With r2SCAN, we obtain for NaTl(BH4)2 in R-3m a valence-band hole effective mass within the ab plane of 1.1 m_0 and an effective hole mass along the crystallographic c axis of 0.72 m_0. With r2SCAN, we obtain for tricalcium tungstate in R3̄ a valence-band hole effective mass within the ab plane of 4.8 m_0 and an effective hole mass along the crystallographic c axis of 6.7 m_0. Calculations on MgCaBaBr₆ in P3̄1c with r2SCAN+rVV10 yield a valence-band hole effective mass within the ab plane of 14 m_0 and an effective hole mass along the crystallographic c axis of 1.5 m_0. Calculations on CrNa₂Cl₂F₂ in P1̄ with r2SCAN+U yield an effective mass of holes at 4° to the a-axis of 2.5 m_0 and a hole effective mass m_h* at 15° to the [011̄] axis of 38 m_0. Calculations on DyMoB4 in Pbam with r2SCAN yield an effective hole mass along the crystallographic c axis of 0.23 m_0, an a-axis hole effective mass of 0.60 m_0 and a hole effective mass along [010] of 2.1 m_0. With r2SCAN, we obtain for SnInCuS₄ thiospinel in Imma a hole effective mass along [010] of 0.94 m_0, an a-axis hole effective mass of 1.4 m_0 and an effective hole mass along the crystallographic c axis of 1.5 m_0. Calculations on RbSb₂F₇ in P2₁/c with r2SCAN+rVV10 yield a hole effective mass along [010] of 1.1 m_0 and an effective hole mass along the crystallographic c axis of 17 m_0. Calculations on ZnIn2O4 in Pnma with r2SCAN yield an effective hole mass along the crystallographic c axis of 1.2 m_0, an a-axis hole effective mass of 1.7 m_0 and a hole effective mass along [010] of 6.6 m_0. With r2SCAN+U, we obtain for SrIn2CrF8 in P-1 an effective hole mass along a direction 8 degrees from the crystallographic b axis of 14 m_0 and a hole effective mass at 10° from the a* axis of 20 m_0. With r2SCAN+rVV10, we obtain for C₁₇H₂₀O₂ in P1̄ a hole effective mass m_h* at 20° to the [111] axis of 2.5 m_0, a hole effective mass m_h* at 7° to the [11̄1] axis of 7.7 m_0 and a hole effective mass m_h* at 28° to the [101̄] axis of 46 m_0. Calculations on VBaTlF₆ in P3m1 with r2SCAN+U yield a valence-band hole effective mass within the ab plane of 17 m_0. Calculations on DyNi(SO4)(OH)3 in Pnma with r2SCAN+U yield a hole effective mass along [010] of 4.4 m_0, an effective hole mass along the crystallographic c axis of 29 m_0 and an a-axis hole effective mass of 30 m_0. With r2SCAN, we obtain for ZnAc₂BaO₅ in I4/mcm a valence-band hole effective mass within the ab plane of 1.5 m_0 and an effective hole mass along the crystallographic c axis of 1.5 m_0. With r2SCAN+rVV10, we obtain for C₁₈H₁₆O₅S in P1̄ an a-axis hole effective mass of 2.9 m_0. Calculations on Tl₂AsCl₅ in I4mm with r2SCAN+rVV10 yield a valence-band hole effective mass within the ab plane of 2.3 m_0 and an effective hole mass along the crystallographic c axis of 3.2 m_0. Calculations on Yb₂ZnS₂O₁₄Te₂ in P1̄ with r2SCAN yield an effective mass of holes at 11° to the a-axis of 2.3 m_0, a hole effective mass m_h* at 4° to the [111] axis of 9.5 m_0 and a hole effective mass m_h* at 8° to the [011̄] axis of 47 m_0.